crystal; symmetry; case; functional; surface energy γ [J m⁻²]
L10 iron platinum; P4/mmm, no. 123; (101) face, terminated by FePt over FePt; r2SCAN; 1.85
fluorite-type PtAl2; Fm-3m; (110) surface, ending in half a plane of PtAl2 over PtAl2; r2SCAN; 1.54
Zn3BeO4; Pmn21; (110) surface, ending in BeO over ZnO; r2SCAN; 1.21
Rh1 Zr1; Pnma, no. 62; (100) face, terminated by Rh over Zr; r2SCAN; 1.97